optB86b-vdW predicts that a 4-layer stack of BN in Ab Ca Bc Cb stacking (sites lettered from the bottom, anions in capitals) (remark: not checked against measurements; this method probably binds layers somewhat too strongly) has an areal binding energy per interlayer interface of 25.28 meV Å⁻².
optB86b-vdW predicts that monolayer H-WTe2 on a polar monolayer of α-In2Se3 (2×2 on √3×√3 cells, rotated by 30°, the polar layer strained to fit, the polar layer's dipole towards H-WTe2, which lies on its fourfold side) (remark: not checked against measurements; sensitive to the choice of valence shells) has an interlayer adhesion energy of 17.79 meV Å⁻² and a van der Waals gap (distance between facing atomic planes) of 3.570 Å.
optB86b-vdW gives a parallel bilayer of CdI2-type ZnBr2 on SnSe2 sliding from AbC AbC to AbC BcA stacking (sites lettered from the bottom, anions in capitals, strained to a common lattice) (remark: not checked against measurements; sensitive to the choice of valence shells) a binding energy between the layers in AbC AbC stacking of 17.85 meV Å⁻², a barrier to interlayer sliding from the AbC AbC stacking order of 17.42 meV per unit cell, a sliding barrier per unit area out of AbC AbC stacking of 1.400 meV Å⁻², a barrier for layer sliding away from the AbC BcA registry of 9.02 meV per unit cell and an ideal interlayer shear strength for sliding from AbC AbC stacking of 289 MPa.
rev-vdW-DF2 gives a 5-layer stack of GaS in AbbA CaaC AbbA CaaC AbbA stacking (sites lettered from the bottom, anions in capitals) (remark: not checked against measurements; this method probably binds layers somewhat too strongly) an areal binding energy per interlayer interface of 15.91 meV Å⁻².
rev-vdW-DF2 predicts that a bilayer of GaSe-type Ga2SeTe (Se-Ga-Ga-Te from the bottom) on ZrSe2 sliding from AbC AccA to AbC BaaB stacking (sites lettered from the bottom, anions in capitals, strained to a common lattice) (remark: not checked against measurements; rough, as the gap is nearly or fully closed; sensitive to the choice of valence shells) has an interlayer binding energy (in AbC AccA stacking) of 17.30 meV/Å², an E$_{barrier}$ for interlayer sliding out of AbC AccA stacking of 21.97 meV per unit cell, an interlayer sliding barrier per unit area leaving AbC AccA stacking of 1.707 meV Å⁻², an energy barrier to sliding out of AbC BaaB stacking of 8.55 meV per unit cell and a peak sliding shear stress from AbC AccA stacking of 339 MPa.
rev-vdW-DF2 predicts that a SnSSe (S-Sn-Se from the bottom) on PtSe$_{2}$ bilayer sliding from AbC AcB to AbC BaC stacking (sites lettered from the bottom, anions in capitals, strained to a common lattice) (remark: not checked against measurements; rough, as the gap is nearly or fully closed; sensitive to the choice of valence shells) has an interlayer binding energy per unit area for the AbC BaC stacking of 18.85 meV Å⁻², an energy barrier to interlayer sliding away from AbC BaC stacking of 25.79 meV per unit cell, an areal sliding energy barrier out of AbC BaC stacking of 2.136 meV Å⁻², an energy barrier to interlayer sliding away from AbC AcB stacking of 13.79 meV per unit cell and a max. interlayer shear stress τ$_{max}$ leaving AbC BaC stacking order of 429 MPa.
rev-vdW-DF2 gives an antiparallel bilayer of Bi2SeTe2 sliding from AbCaB CbAcB to AbCaB AcBaC stacking (sites lettered from the bottom, anions in capitals) (remark: not checked against measurements; sensitive to the choice of valence shells) an interlayer adhesion energy of 19.89 meV Å⁻², an E$_{barrier}$ for interlayer sliding of 30.76 meV per unit cell, an interlayer sliding barrier per unit area of 1.926 meV Å⁻² and a maximum shear stress along the interlayer sliding path of 396 MPa.
optB86b-vdW predicts that a parallel bilayer of GaSe-type InS sliding from AbbA BccB to AbbA CaaC stacking (sites lettered from the bottom, anions in capitals) (remark: not checked against measurements; this method probably binds layers somewhat too strongly) has an interlayer adhesion energy of 19.10 meV Å⁻², an E$_{barrier}$ for interlayer sliding of 19.94 meV per unit cell and an interlayer sliding barrier per unit area of 1.539 meV Å⁻².
optB86b-vdW predicts that an antiparallel-stacked CdBr$_{2}$ bilayer (interlayer sliding, AbC AcB → AbC BaC) (sites lettered from the bottom, anions in capitals) (remark: not checked against measurements; sensitive to the choice of valence shells) has an interlayer adhesion energy of 15.68 meV Å⁻², an E$_{barrier}$ for interlayer sliding of 14.13 meV per unit cell, an interlayer sliding barrier per unit area of 1.037 meV Å⁻² and a maximum shear stress along the interlayer sliding path of 227 MPa.
rev-vdW-DF2 predicts that a bilayer of BiTeI (I-Bi-Te from the bottom) on BiTeI (Te-Bi-I from the bottom) sliding from AbC AbC to AbC BcA stacking (sites lettered from the bottom, anions in capitals) (remark: not checked against measurements; sensitive to the choice of valence shells) has a binding energy between the layers in AbC AbC stacking of 13.72 meV Å⁻², a barrier to interlayer sliding from the AbC AbC stacking order of 19.66 meV per unit cell, a sliding barrier per unit area out of AbC AbC stacking of 1.197 meV Å⁻², a barrier for layer sliding away from the AbC BcA registry of 15.86 meV per unit cell and an ideal interlayer shear strength for sliding from AbC AbC stacking of 235 MPa.
optB86b-vdW gives a parallel bilayer of CdI2-type ZnBr2 on HfSe2 sliding from AbC AbC to AbC BcA stacking (sites lettered from the bottom, anions in capitals, strained to a common lattice) (remark: not checked against measurements; sensitive to the choice of valence shells) a binding energy between the layers in AbC AbC stacking of 19.18 meV Å⁻², a barrier to interlayer sliding from the AbC AbC stacking order of 18.69 meV per unit cell, a sliding barrier per unit area out of AbC AbC stacking of 1.551 meV Å⁻², a barrier for layer sliding away from the AbC BcA registry of 7.51 meV per unit cell and an ideal interlayer shear strength for sliding from AbC AbC stacking of 318 MPa.
optB86b-vdW predicts that a bilayer of GaSe-type Ga2SSe (S-Ga-Ga-Se from the bottom) on SnS2 sliding from AbC AccA to AbC BaaB stacking (sites lettered from the bottom, anions in capitals, strained to a common lattice) (remark: not checked against measurements; sensitive to the choice of valence shells) has an interlayer binding energy (in AbC AccA stacking) of 19.22 meV/Å², an E$_{barrier}$ for interlayer sliding out of AbC AccA stacking of 16.39 meV per unit cell, an interlayer sliding barrier per unit area leaving AbC AccA stacking of 1.400 meV Å⁻², an energy barrier to sliding out of AbC BaaB stacking of 14.80 meV per unit cell and a peak sliding shear stress from AbC AccA stacking of 318 MPa.
rev-vdW-DF2 predicts that a bilayer of GaSe-type In2SeTe (Se-In-In-Te from the bottom) sliding from AbbA BccB to AbbA CaaC stacking (sites lettered from the bottom, anions in capitals) (remark: not checked against measurements; sensitive to the choice of valence shells) has an interlayer binding energy (in AbbA BccB stacking) of 16.14 meV/Å², a sliding barrier (out of AbbA BccB stacking) of 25.53 meV per unit cell, a sliding barrier per area (out of AbbA BccB stacking) of 1.685 meV/Å², a sliding barrier (out of AbbA CaaC stacking) of 18.87 meV per unit cell and a peak interlayer shear stress (out of AbbA BccB stacking) of 338 MPa.
rev-vdW-DF2 gives a HfSSe (Se-Hf-S from the bottom) on HfS$_{2}$ bilayer sliding from AbC AcB to AbC BaC stacking (sites lettered from the bottom, anions in capitals, strained to a common lattice) (remark: not checked against measurements; sensitive to the choice of valence shells) an interlayer binding energy per unit area for the AbC AcB stacking of 18.28 meV Å⁻², an energy barrier to interlayer sliding away from AbC AcB stacking of 13.80 meV per unit cell, an areal sliding energy barrier out of AbC AcB stacking of 1.200 meV Å⁻², an energy barrier to interlayer sliding away from AbC BaC stacking of 10.52 meV per unit cell and a max. interlayer shear stress τ$_{max}$ leaving AbC AcB stacking order of 273 MPa.
optB86b-vdW predicts that WSe$_{2}$, 5 layers, AbA CaC AbA BcB CaC stacking (sites lettered from the bottom, anions in capitals) (remark: not checked against measurements; sensitive to the choice of valence shells) has an areal binding energy per interlayer interface of 24.83 meV Å⁻².
rev-vdW-DF2 predicts that monolayer PtSe2 on a polar monolayer of CuBiP2S6 (√3×√3 on 1×1 cells, rotated by 30°, the polar layer strained to fit, the polar layer's dipole towards PtSe2, which lies on its side with the Cu) (remark: not checked against measurements; sensitive to the choice of valence shells) has an interlayer adhesion energy of 18.88 meV Å⁻² and a van der Waals gap (distance between facing atomic planes) of 2.870 Å.
optB86b-vdW predicts that a bilayer of GaSe-type Ga2SeTe (Se-Ga-Ga-Te from the bottom) sliding from AbbA BaaB to AbbA CbbC stacking (sites lettered from the bottom, anions in capitals) (remark: not checked against measurements; sensitive to the choice of valence shells) has an interlayer binding energy (in AbbA CbbC stacking) of 18.79 meV/Å², an energy barrier for interlayer sliding away from AbbA CbbC stacking of 19.71 meV per unit cell, a sliding barrier per area (out of AbbA CbbC stacking) of 1.470 meV/Å², a sliding energy barrier per cell from AbbA BaaB stacking of 14.76 meV per unit cell and a peak interlayer shear stress (out of AbbA CbbC stacking) of 326 MPa.
optB86b-vdW gives monolayer GaS on a polar monolayer of CuInP2S6 (√3×√3 on 1×1 cells, rotated by 30°, the polar layer strained to fit, the polar layer's dipole away from GaS, which lies on its side without the Cu) (remark: not checked against measurements; this method probably binds layers somewhat too strongly) an interlayer adhesion energy of 19.04 meV Å⁻².
rev-vdW-DF2 gives a bilayer of ZrSSe (Se-Zr-S from the bottom) on GaSe sliding from AbbA BcA to AbbA CaB stacking (sites lettered from the bottom, anions in capitals, strained to a common lattice) (remark: not checked against measurements; sensitive to the choice of valence shells) an interlayer binding energy (in AbbA BcA stacking) of 17.85 meV/Å², a barrier to slide out of AbbA BcA stacking of 21.58 meV per unit cell, a sliding barrier per area (out of AbbA BcA stacking) of 1.774 meV/Å², a sliding energy barrier from AbbA CaB stacking of 7.68 meV per unit cell and a peak interlayer shear stress (out of AbbA BcA stacking) of 361 MPa.
LDA predicts that 6-layer MoS$_{2}$ (stacking AbA, CaC, AbA, BcB, CaC, AbA) (sites lettered from the bottom, anions in capitals) (remark: not checked against measurements; the LDA lacks long-range dispersion) has an areal binding energy per interlayer interface of 12.56 meV Å⁻².
LDA gives a bilayer of MoSiGeN4 (N-Si-N-Mo-N-Ge-N from the bottom) sliding from AbBcBbA BaAcAaB to AbBcBbA CbBaBbC stacking (sites lettered from the bottom, anions in capitals) (remark: not checked against measurements; the LDA lacks long-range dispersion) an interlayer binding energy (in AbBcBbA BaAcAaB stacking) of 12.63 meV/Å².
rev-vdW-DF2 predicts that a 5-layer stack of H-MoTe2 in AbA BcB AbA BcB CaC stacking (sites lettered from the bottom, anions in capitals) (remark: not checked against measurements; sensitive to the choice of valence shells) has an areal binding energy per interlayer interface of 22.83 meV Å⁻².
optB86b-vdW predicts that AbbA BaaB AbbA BaaB-stacked 4-layer GaSe (sites lettered from the bottom, anions in capitals) (remark: not checked against measurements; sensitive to the choice of valence shells) has an areal binding energy per interlayer interface of 18.58 meV Å⁻².
r2SCAN+rVV10 predicts that a bilayer of SnSSe (S-Sn-Se from the bottom) on SnSe2 sliding from AbC AcB to AbC BaC stacking (sites lettered from the bottom, anions in capitals, strained to a common lattice) (remark: not checked against measurements) has an interlayer binding energy per unit area for the AbC BaC stacking of 15.92 meV Å⁻², an energy barrier to interlayer sliding away from AbC BaC stacking of 19.87 meV per unit cell, an areal sliding energy barrier out of AbC BaC stacking of 1.610 meV Å⁻², an energy barrier to interlayer sliding away from AbC AcB stacking of 18.00 meV per unit cell and a max. interlayer shear stress τ$_{max}$ leaving AbC BaC stacking order of 377 MPa.
optB86b-vdW predicts that a parallel-stacked WSi$_{2}$N$_{4}$ bilayer on the sliding path from AbBcBbA BcCaCcB to AbBcBbA CaAbAaC stacking (at +4% biaxial strain, sites lettered from the bottom, anions in capitals) (remark: not checked against measurements; this method probably binds layers somewhat too strongly) has an interlayer adhesion energy of 27.58 meV Å⁻², an E$_{barrier}$ for interlayer sliding of 16.63 meV per unit cell and an interlayer sliding barrier per unit area of 2.099 meV Å⁻².